Calculated properties

compound & space group & system & functional & remark & result \\
\hline
zinc-blende carborundum & - & beryllium substitutional on carbon (Be$_\text{C}$) & HSE & a charge may not be stable & full width at half maximum of the emission band at 300 K for hole capture at charge 0 0.45 eV \\
zirconium oxide (ZrO$_{2}$) & P4$_{2}$/nmc & ruthenium substitutional on zirconium (Ru$_\text{Zr}$) & DD-RSH-CAM & - & full width at half maximum of the emission band at 300 K for hole capture at charge -1 0.66 eV \\
ordered Hf$_{0.5}$Zr$_{0.5}$O$_{2}$ & P2$_{1}$ & tantalum substitutional on zirconium (Ta$_\text{Zr}$), chemically ordered alloy & DD-RSH-CAM & this method missed its lab check on levels & full width at half maximum of the emission band at 300 K for hole capture at charge 0 0.69 eV \\